DFT results

| crystal | symmetry | case | theory | remark | calculated minimum direct band gap [eV] |
|---|---|---|---|---|---|
| orthorhombic SeBr (diselenium dibromide) | Aea2 | - | HSE06@PBE | - | 2.174 |
| tetragonal InCaRbP₂ | P-4m2 | under biaxial strain of +1.2% in the (001) plane | GW (G0W0 from PBE) | - | 1.622 |
| orthorhombic In₄PAs₂Sb | Pmm2 | under biaxial strain of +1.2% in the (001) plane | mBJ | - | 0.417 |
| α-Ga4GeO8 | C2/m | at 3 GPa | HSE06@PBE | - | 3.909 |
| MoWSe₄ | - | two-dimensional crystal | r2SCAN | - | 1.557 |
| GaInSe₂ | - | two-dimensional crystal, biaxial strain ε_∥ = +3% | PBEsol | - | 1.310 |
| trigonal In₂SeS | P3m1 | P = 3 GPa | PBE0@PBE | - | 1.983 |
| orthorhombic NbTaO₅ | Pmn2₁ | under uniaxial strain of +3% in the [001] direction | HSE06@PBE | - | 4.627 |
| orthorhombic BiAuF₄ | Cmmm | - | HSE06@PBE | - | 1.980 |
| tetragonal Zr₃PbBa₂O₉ | P4/mmm | P = 10 GPa | PBEsol | - | 3.562 |
| rhombohedral SnPbSeTe | R3m | P = 3 GPa | PBE | doubtful: the gap is so narrow that the bands may be crossed or inverted | 0.096 |
| monoclinic SiGe₃O₈ | C2 | under uniaxial strain of +2% in the [010] direction | HSE06 | - | 5.778 |
| trigonal ZrSiO₄ (zirconium orthosilicate) | P321 | - | PBE | - | 4.637 |
| WMo3S5Se3 | Pm | +4.5% shear strain between [010] and [001] | PBE0@PBE | - | 2.341 |
| trigonal Zn₅Mg₃O₈ | P3m1 | P3m1 ordering, 25% unlike pairs | HSE03 | - | 2.780 |
| zinc-blende SiGe | - | P = 1 GPa | revTPSS | - | 1.908 |